Simulation summary

We ran r²SCAN on Hf3Sn in Pm-3n, No. 223 and found that its formation energy from the elements is -0.24 eV atom⁻¹.